Simulation summary

[BLYP] tetragonal Ag4GePd4 in I4/mmm, #139 (remark: doubtful: it includes the strain energy of another functional's geometry): formation energy = 0.03 eV per atom
[SevenNet-0 (machine-learned potential)] Mg2Nb2S7 in C2/m: lowest optical phonon at the zone centre (negative if imaginary) = 28.42 cm⁻¹